At the PBEsol level, the point defect As_S in PtSnS [P2_13] (1 of 8 replaced) shows a substitution energy of 0.90 eV.
According to r2SCAN+D3(BJ), the (100) surface of Cd3SSe2 [I-4m2] (8.6 Å film) (remark: doubtful: it includes the strain energy of another functional's geometry) has a surface energy of 0.49 J/m².
At the HSE06@PBE level, the (101) facet of rutile magnesium fluoride [P4_2/mnm] (7.7 Å thick film) shows an electron affinity of 1.87 eV.
At the PBEsol level, the (110) facet of GaAlN2 [P4/mmm] (16.6 Å thick film) shows an electron affinity of 3.57 eV.
At the PBEsol level, the (110) facet of LiCdPtSn [F-43m] (4.6 Å thick film) shows a surface energy of 0.81 J/m².
According to PBE, the point defect V_C^{×} in hafnium carbide (HfC) [P6_3/mmc] (32-site supercell) has a density of states within about 0.4 eV of the Fermi level of 0.150 states/eV per atom.
At the r2SCAN+D4 level, Ga3AlN3P [Cm] shows a formation energy of -0.63 eV per atom.
According to PBEsol, Ga2AlIn3P4As2 [Cm] has a hole mass (harmonic mean over directions) of 0.140 m_e, a shear modulus (Hill average) of 37.01 GPa, a Young's modulus (Hill average) of 94.47 GPa, a highest zone-centre vibration of the computed cell of 417.7 cm⁻¹, an energy of mixing from GaAl2P2As and GaIn2P2As in the Cm structure of 5.757 meV/atom and a Poisson's ratio (Hill average) of 0.276.
At the PBE level, the (010) facet of Ge3SSeTe [Cm] (8.0 Å thick film) shows a surface energy of 0.19 J/m².
At the rVV10 level, the point defect Li_i^{×} in SnGeO2 [P4/nmm] (32-site supercell) shows a largest shift of a host atom of 0.168 Å.
According to rev-vdW-DF2, an ultrathin sheet of 2H-molybdenum ditelluride [P6_3/mmc] (3-layer slab) has an ionization energy of 4.96 eV. Experiment gives MoTe2 (P63/mmc) an ionisation energy of 4.9 eV ((0001) face, photoemission).
According to PBEsol, the (100) facet of Ag3Sn [Pmmn] (9.6 Å thick film) has a density of states within about 0.2 eV of the Fermi level of 0.268 states/eV per atom.